formula; theory; remark; valence band lineup (HgI2 measured from In2Se3-tet) [eV]
In2Se3-tet on HgI2; r²SCAN+rVV10 with HSE06 band edges; this method failed a lab check: barrier for holes; -0.952